First-principles data

Formula	Space group	Method	Remark	Energy of mixing from Mg3CrN4 and Mg3WN4 in the C2/m structure [meV/atom]
CrMg6N8W	Cm	LDA	doubtful: it includes the strain energy of another functional's geometry	12.80